Within HSE06 ΔSCF on r2SCAN geometries, an O atom (of a hydroxyl; neighbours Zn at 1.99 Å (which has 4 O), Ga at 2.07 Å (5 O), In at 2.22 Å (3 O); H at 0.970 Å; 0.97 Å from the defect) at interstitial H (charge -1; as a hydroxyl; nearest metals Zn at 2.5 Å, Ga at 2.6 Å, In at 2.7 Å, Zn at 2.8 Å and Ga at 3.0 Å) in low-density non-crystalline InGaZnO₄ (mass density 5.53 g/cm³) (remark: a learned potential made the glass; the structure isn't a minimum in HSE06; metals trap two of the electrons, and in HSE06 such forms are almost never as stable as charge +1; includes a lasting rearrangement of the glass; without the cell's charged background, about 0.2 eV higher per unit of positive charge) is found to have an EB(O 1s) − ⟨EB(O 1s, defect-free film)⟩ of 2.23 eV.

C on Si's site next to Ga on Si's site in alpha-quartz SiO2 (P3221) (charge -1, atom: O with 1 C at 1.33 Å and 1 Ga at 1.85 Å, 1.3 Å from the defect) was studied in HSE06 ΔSCF on r2SCAN geometries (remark: such values missed their lab check), where its O 1s core-level shift relative to the perfect crystal equals -1.54 eV.

Within PBEsol ΔSCF on HSE06 geometries, an O atom (bonded to 3 Al at 1.75 to 1.88 Å; 5.2 Å into the amorphous Al2O3 from the interface) in a stack of a-Al₂O₃/a-SiO₂ stack (remark: atoms' shifts narrowly missed their lab check; one small model of the interface) is found to have an O 1s BE shift (reference: mean peak position inside the amorphous Al₂O₃ film) of -0.01 eV, an initial-state O 1s CLS (vs. a-Al₂O₃ interior average) of 0.07 eV and a ΔBE(O 1s) from final-state screening (vs. a-Al₂O₃ interior average) of -0.08 eV.

Within HSE06 ΔSCF on r2SCAN geometries, an O atom (neighbours In at 2.03 Å (which has 4 O), In at 2.14 Å (4 O), In at 2.17 Å (6 O); 2.0 Å from the defect) at an O vacancy (charge +2; the missing O was bonded to 4 In; nearest metals In at 2.2 Å, In at 2.2 Å, In at 2.7 Å, In at 3.4 Å and In at 3.7 Å) in amorphous In-Ga-Zn oxide (In:Ga:Zn = 4:1:1) (remark: not checked against measurements; a learned potential made the glass; includes a lasting rearrangement of the glass; without the cell's charged background, about 0.2 eV higher per unit of positive charge) is found to have an EB(O 1s) − ⟨EB(O 1s, defect-free film)⟩ of 0.24 eV.